{"formula": "AgKS", "sg": "No. 62", "xc": "HSE06", "computed least direct gap [eV]": 3.24}